Simulation summary

At the HSE06 + one-dimensional multiphonon theory level, a substitutional Au atom next to an interstitial Na atom ($\mathrm{Au_{Si}}$–$\mathrm{Na_{i}}$) in silicon (spin state with total moment 1 μB for defect charge +1 and 0 μB for defect charge 0) (remark: the spin is unsure; from an extrapolated curve; such values missed their lab check badly, and real capture can be far faster) shows a direct MPE hole capture cross section at 300 K (initial charge 0) of 9.2e-15 cm², a direct MPE hole capture cross section at 150 K (initial charge 0) of 5.4e-15 cm², a direct MPE hole capture cross section at 450 K (initial charge 0) of 1.1e-14 cm², a nonradiative hole capture coefficient at 300 K, direct multiphonon emission, for a centre initially in charge state 0 of 1.4e-07 cm³/s and an E$_{a}$ of the hole-capture cross-section σ$_{p}$(T) around 300 K (initial charge state q = 0) of 0.02 eV. At the r2SCAN meta-GGA level, an O atom (bonded to 4 Zn; 2.85 Å from the defect) at an O vacancy with one H 2.2 Å away (charge -1; as H on metal; the missing O was bonded to 1 Ga and 2 Zn; the metals nearest to the vacant site are Zn at 1.6 Å, Ga at 1.7 Å, Zn at 1.7 Å, Zn at 2.7 Å and Zn at 3.3 Å) in non-crystalline InGaZnO$_{4}$ (remark: not checked against measurements; a learned potential made the glass; it may ionize in a larger cell; metals trap two of the electrons, and in HSE06 such forms are almost never as stable as charge +1; without the cell's charged background, about 0.2 eV higher per unit of positive charge; with the core hole its sign may differ) shows an O 1s binding energy shift in the initial-state approximation, relative to the O mean in the pristine film of -0.57 eV and a ΔE$_{B}$(O 1s, initial state) with respect to the same site in the defect-free cell of -0.33 eV. According to r2SCAN+rVV10, the removal of one surface atom as IrBr3(g) on Br-covered Ir(100) at a coverage of 13.6 Br atoms/nm², starting from the clean surface (lateral cell area of 1.18 nm²) (remark: not checked against measurements; a rebuilt layer, which a real surface needn't reach; an upper bound) has a lowest-energy removal cost among the sites examined, any ligands taken off the surface of 3.32 eV. At the r2SCAN meta-GGA level, a substitutional Li impurity at the Zn site next to an interstitial Li atom ($\mathrm{Li_{Zn}}$–$\mathrm{Li_{i}}$) in zinc oxide (charge 0, Cs symmetry, local vibrational mode: the 3rd highest of 8, mostly of atoms other than the defect's Li and Li) (remark: its lab check passed, but had no case like this; the structure may be metastable in r2SCAN; may lie within the host's longitudinal optical band) shows a harmonic frequency of 590 cm^-1 and a doubly ⁶Li-substituted harmonic wavenumber (⁶Li for ⁷Li at both defect Li) of 596 cm^-1. According to LAK ΔSCF on r2SCAN geometries, an O atom (bonded to 3 Hf at 2.06 to 2.17 Å; 2.7 Å from the defect's centre; 4.7 Å into the monoclinic HfO2(010) from the electrode's outer plane) at Ti on Hf's site (2.9 Å into the monoclinic HfO2(010) from the electrode's outer plane) in a stack of metal-insulator-metal stack of monoclinic (010) HfO$_{2}$ with (001) TiN electrodes and an additional oxygen dose of 7.5 × 10¹⁴ atoms/cm² (remark: atoms' shifts narrowly missed their lab check; one small model of the interface; the oxide's binding energies are probably too high) has a Fermi-level-referenced O 1s binding energy (calibrated with one measured line) of 530.24 eV. According to ωB97M-V/C-PCM//B3LYP-D4, the aqueous cleavage of the Ge-Ge bond of GeH(OH)2-GeH3 (a cluster model of germanium) by HF2⁻ with NH4⁺ (3 further explicit waters, etchant at 1 mol/L, its parts already together, associative path) (remark: this method missed its lab check; the change with temperature is unreliable; ωB97M-V's barriers for Ge and SiGe are far above those from measured etch rates) has a decadic logarithm of the Eyring–Polanyi rate per bond in s⁻¹ at 80 °C with the pre-formed etchant complex at 1 mol dm⁻³ of -8.0. At the HISS level, a substitutional Ge impurity at the Si site next to a substitutional Sn impurity at the Si site ($\mathrm{Ge_{Si}}$–$\mathrm{Sn_{Si}}$) in quartz (silica) [P3$_{2}$21, #154] (spin state with total moment 1 μB for defect charge -1 and 0 μB for defect charge -2) (remark: the same atoms are lower as another defect; such values missed their lab check) shows a vertical photoluminescence energy for electron capture at charge -1 of 0.08 eV, a vertical optical transition energy for electron ionization at q = -2 of 3.30 eV, a vertical photoluminescence energy for hole capture at charge -2 of 5.67 eV and an optical ionization energy (vertical) for hole detrapping from charge -1 of 8.89 eV. According to r2SCAN ΔSCF on r2SCAN+rVV10 geometries, an O atom (bonded to C, and to Al of the surface) of intact adsorbed acetic acid on hydroxyl-covered α-Al$_{2}$O$_{3}$(0001) bearing 5.1 bridging and 5.1 terminal OH per nm² (adsorbate coverage of 0.73 per nm²) (remark: a bond of the surface opens) has an O 1s BE (vs. E$_{vac}$ of the adsorbate-free surface, one-point calibration to experiment) of 539.35 eV, a ΔBE(O 1s) vs. the substrate peak of 2.82 eV, an O 1s initial-state shift vs. the substrate line of 2.25 eV and a relaxation contribution to the O 1s chemical shift with respect to the substrate peak of 0.57 eV. At the r2SCAN+rVV10 level, MeOH adsorbed on hydroxylated monoclinic ZrO2(001), with 7.5 bridging OH per nm² (molecularly adsorbed at 0.93 per nm²) shows an E$_{def}$(surface) of 0.29 eV, an adsorbate contribution to the deformation energy of 0.03 eV, an adsorbate-surface interaction energy E$_{int}$ at the adsorbed geometry of -1.40 eV, a nonlocal correlation contribution to the adsorption energy (dispersion) of -0.22 eV, a zero-point energy change upon adsorption (ΔZPE) of 0.08 eV and a highest harmonic wavenumber of the adsorbate of 3352 cm^-1. According to LAK on r2SCAN geometries, a Ga atom (bonded to 4 O; 3.76 Å from the defect) at an O vacancy holding one H (charge -1; as H on metal; the missing O was bonded to 2 In and 2 Ga; nearest metals Ga at 1.6 Å, In at 2.1 Å, Ga at 2.2 Å, In at 2.8 Å and Zn at 3.4 Å) in amorphous In-Ga-Zn oxide (In:Ga:Zn = 3:2:1) (remark: such values missed their lab check; a learned potential made the glass; it may ionize in a larger cell; metals trap two of the electrons, and in HSE06 such forms are almost never as stable as charge +1) has a C_Q (e²qQ/h) of ⁷¹Ga of 16.4 MHz. According to harmonic transition-state theory on rev-vdW-DF2, WF$_{6}$* + AlH$_{3}$* → WF$_{5}$* + AlH$_{3}$F* on W(110) (remark: this method missed its lab check on barriers; an adsorbed state has a lower form, perhaps behind a barrier; the path may rise further; only an estimate, as no saddle converged) has a log10 k$_{fwd}$ (s⁻¹ per site, unit coverages) at 200 °C of 9.5, a log10 k$_{fwd}$ (s⁻¹ per site, unit coverages) at 300 °C of 9.9 and a log10 k$_{fwd}$ (s⁻¹ per site, unit coverages) at 400 °C of 10.2. According to r2SCAN+rVV10, a substitutional Rh impurity at the Al site ($\mathrm{Rh_{Al}}$) in Al$_{2}$SbAs [P-4m2, #115] (atomically ordered alloy) has a net atomic charge of Rh from Bader analysis, defect charge state +2 of -0.23 e, a net atomic charge of Rh from Bader analysis, defect charge state +1 of -0.22 e, a net atomic charge of Rh from Bader analysis, defect charge state 0 of -0.24 e and a net atomic charge of Rh from Bader analysis, defect charge state -1 of -0.28 e. At the HSE06 on r2SCAN geometries level, an In atom (bonded to 5 O; to 6 O without the defect; 2.45 Å from the defect) at an O vacancy holding one H (charge -1; as H on metal; the missing O was bonded to 1 In and 3 Zn; nearest metals Zn at 1.7 Å, Zn at 1.9 Å, Zn at 2.0 Å, In at 2.4 Å and Zn at 3.6 Å) in amorphous mixed oxide of indium, gallium and zinc in the atomic proportions 1:1:4 (remark: such values missed their lab check, which had only other elements; a learned potential made the glass; it may ionize in a larger cell; metals trap two of the electrons, and in HSE06 such forms are almost never as stable as charge +1; includes a lasting rearrangement of the glass) shows a ¹¹⁵In quadrupolar coupling constant C_Q of -247 MHz. According to HSE06 on r2SCAN geometries, InSb (F-43m) with Se on 6.25% of the Sb sites (9.0×10²⁰ cm⁻³) (periodic array of neutral dopants, at the undoped r2SCAN+rVV10 lattice, no spin-orbit coupling) (remark: not checked against measurements) has a Fermi-surface band velocity as a fraction of the undoped band's, corrected for folding by the dopant superlattice of 0.94, a Fermi-surface spectral weight of the unfolded band of 73 %, a relative Se weight in the band's Fermi-surface states of 5.0 % and a projected weight of the undoped band on the atom to be replaced, at the Fermi surface of 3.0 %. At the r2SCAN on HSE06 geometries level, a substitutional C impurity at the N site next to a N antisite on the O site ($\mathrm{C_{N}}$–$\mathrm{N_{O}}$) in disilicon dinitride oxide [Cmc2$_{1}$, #36] (charge +1, spin 1/2, about C1 symmetry, nucleus: C with 1 N at 1.48 Å and 3 Si at 1.83 to 2.02 Å, part of the defect, 1.48 Å from the atom with the most spin) shows an integrated spin magnetization in the atom's Voronoi volume of 0.273 electrons. According to transition-state theory on r2SCAN+rVV10, the reaction Si-O + CH3OH → Si-OCH3 + H-O of one molecule with one Si-O bond in amorphous HfSiO4 (at one 1.59 Å bond picked for a low product, with the attacked Si bonded to 4 O, and the leaving O to 1 Si and 1 Hf at an angle of 103° to the bond) (remark: not checked against measurements; a learned potential made the glass; other bonds change too; may be several orders of magnitude too high; the search is unsure in glasses with a metal; leaves out any barrier to the bond's final parting; no tunnelling or back reaction) has a log₁₀ k$_{eff}$ (effective rate per bond in s⁻¹, equilibrium with 1 bar gas, 25 °C) of -8.5.